First-principles data

rhombohedral BiAlO3 (#161), phosphorus-for-aluminum substitution, on 1 of 8 sublattice sites by vdW-DF2 → calculated widest gap near the Fermi level 1.923 eV, calculated gap between filled and empty levels 1.923 eV
Zn2SnGeP4 (#82), copper-for-zinc substitution (site 2 of 2), dopant: Cu, 10% by hybrid DFT (HSE06) → calculated widest gap near the Fermi level 1.675 eV, calculated gap between filled and empty levels 0.000 eV
SnGeSi4N8 (#82) by GW (G0W0@r²SCAN) → calculated widest gap near the Fermi level 4.565 eV, calculated gap between filled and empty levels 4.565 eV
Zr3GeO8 (#121) by DFT-LDA → calculated widest gap near the Fermi level 3.991 eV, calculated gap between filled and empty levels 3.991 eV
MgAl10O16 (#160), fluorine-for-oxygen substitution (site 1 of 8), on 1 of 16 sublattice sites by DFT-LDA → calculated widest gap near the Fermi level 3.607 eV, calculated gap between filled and empty levels 0.000 eV
SrPb3Ti4O12 (#38), neutral lead-site vacancy (site 1 of 3), supercell of 40 atoms by r²SCAN0 (remark: doubtful) → calculated widest gap near the Fermi level 2.485 eV
Re3Cl8F (#12), middle pair by GW (G0W0@r²SCAN) (remark: doubtful: the cell may not be fully relaxed) → calculated widest gap near the Fermi level 2.072 eV, calculated gap between filled and empty levels 2.072 eV
orthorhombic AgAlO2, cadmium-for-aluminum substitution, on 1 of 8 sublattice sites by DFT (r2SCAN) (remark: doubtful: a missing or small moment may come from starting with too little spin, or none) → calculated widest gap near the Fermi level 1.032 eV; vs experiment: undoped AgAlO2 (orthorhombic β, Pna21): band gap = 2.95 eV
YSc4AlN6 (#8), carbon-for-nitrogen substitution (next to 1 Al, 3 Sc and 2 Y), on 1 of 12 sublattice sites by hybrid DFT (HSE06) → calculated widest gap near the Fermi level 0.625 eV, calculated gap between filled and empty levels 0.000 eV
beta-Si3N4, silver-for-silicon substitution, on 1 of 18 sublattice sites by PBE0 → calculated widest gap near the Fermi level 4.042 eV, calculated gap between filled and empty levels 1.630 eV, net spin moment of the cell 3 μB, largest spin moment on one atom 0.693 μB; vs experiment: undoped Si3N4 (amorphous): band gap = 5.0 eV (approximate value)
chalcopyrite AgInS2 (#122), vanadium-for-silver substitution, on 1 of 8 sublattice sites by hybrid DFT (HSE06) (remark: doubtful: the moment doesn't fit the electron count, so bands are partly filled on this k-mesh) → calculated widest gap near the Fermi level 0.607 eV, calculated gap between filled and empty levels 0.000 eV, net spin moment of the cell 3.75 μB, largest spin moment on one atom 2.833 μB; vs experiment: undoped AgInS2 (chalcopyrite, I-42d): band gap = 1.9 eV
monoclinic HfMo2O8 (#15), vanadium-for-molybdenum substitution, on 1 of 8 sublattice sites by HISS → calculated widest gap near the Fermi level 3.392 eV, calculated gap between filled and empty levels 3.392 eV, net spin moment of the cell 1 μB, largest spin moment on one atom 0.833 μB
CdO (#186), neutral oxygen-site vacancy (site 2 of 2), supercell of 32 atoms by hybrid DFT (HSE06) → calculated widest gap near the Fermi level 1.024 eV, calculated gap between filled and empty levels 1.024 eV; vs experiment: undoped CdO (Fm-3m): optical gap = 2.5 eV
chalcopyrite CuGaSe2 (I-42d), Be substituting for Ga, 1 in 10 by hybrid DFT (HSE06) → calculated widest gap near the Fermi level 1.473 eV, calculated gap between filled and empty levels 0.000 eV; vs experiment: undoped CuGaSe2 (chalcopyrite, I-42d): band gap = 1.63 eV (298 K, one of two listed values)
ordered Cd0.5Zn0.5I2 (#115), neutral iodine-site vacancy (next to 2 Zn), supercell of 24 atoms by r²SCAN+D3(BJ) → calculated widest gap near the Fermi level 1.532 eV, calculated gap between filled and empty levels 0.000 eV
Fr2NaRhF6 (#225), chlorine-for-fluorine substitution, on 1 of 18 sublattice sites by DFT (PBEsol) → calculated widest gap near the Fermi level 1.659 eV, calculated gap between filled and empty levels 1.659 eV
InGa7P5As3 (Cm), neutral In-on-As antisite (site 2 of 3), 32-atom cell by hybrid DFT (HSE06) → calculated widest gap near the Fermi level 0.223 eV, calculated gap between filled and empty levels 0.000 eV
MgZnS2 (P-4m2), As substituting for S, 1 in 16 by DFT (r2SCAN) → calculated widest gap near the Fermi level 1.741 eV, calculated gap between filled and empty levels 0.806 eV
SrCaHf2O6 (Imm2), In substituting for Hf, 1 in 6 by DFT (r2SCAN) → calculated widest gap near the Fermi level 4.820 eV, calculated gap between filled and empty levels 0.000 eV
InGa3Se3S, iron-for-gallium substitution (next to 1 In, 1 S and 2 Se) in a sheet, on 1 of 12 sublattice sites by hybrid DFT (HSE06) (remark: doubtful) → calculated widest gap near the Fermi level 1.401 eV
Ca2BiSbO6 (#146), neutral oxygen-site vacancy (4-fold site), supercell of 40 atoms by r²SCAN0 → calculated widest gap near the Fermi level 2.043 eV, calculated gap between filled and empty levels 2.043 eV
K3NaCu2P2 (#6), cesium-for-potassium substitution (site 2 of 3), on 1 of 12 sublattice sites by HSEsol → calculated widest gap near the Fermi level 1.585 eV, calculated gap between filled and empty levels 1.585 eV
Sn2Ge2Si3 (P1), Sb substituting for Si (site 5 of 6), 1 in 12 by GAM → calculated widest gap near the Fermi level 0.290 eV, calculated gap between filled and empty levels 0.000 eV
Ga7P2As2Sb3 (Cm) by HSEsol+SOC → calculated widest gap near the Fermi level 0.519 eV, calculated gap between filled and empty levels 0.519 eV